{"compound": "amorphous InGaZnO4 of low density (5.53 g/cm³)", "system": "In atom (neighbours O at 2.07, 2.10, 2.15, 2.16, 2.23 and 2.53 Å; nearest metal Ga at 2.96 Å; 4.64 Å from the defect) at an O vacancy (charge +1; the missing O was bonded to 2 In and 1 Ga; nearest metals In at 1.9 Å, In at 2.2 Å, Ga at 2.9 Å, Ga at 3.2 Å and Zn at 3.2 Å)", "method": "LAK on r2SCAN geometries", "remark": "not checked against measurements; a learned potential made the glass; the isotropic part lacks core polarization; this form is never the stable one in HSE06", "isotropic hyperfine interaction with the indium-115 nucleus [MHz]": 60.9, "smallest-magnitude principal value of the ¹¹⁵In hyperfine tensor [MHz]": 58.1, "principal hyperfine parameter A_ii of ¹¹⁵In (second largest in magnitude) [MHz]": 58.7, "¹¹⁵In hyperfine coupling tensor principal component (largest in magnitude) [MHz]": 65.8}